DFT results

| Compound | Space group | Method | Formation energy [eV/atom] |
|---|---|---|---|
| CuMnLi2P2 | No. 122 | r²SCAN | -0.55 |
| BeTlF4 | No. 147 | r²SCAN | -2.73 |
| In3PdNi2Lu3 | No. 189 | r²SCAN | -0.61 |
| AlLiF4 | No. 216 | HSE | -3.47 |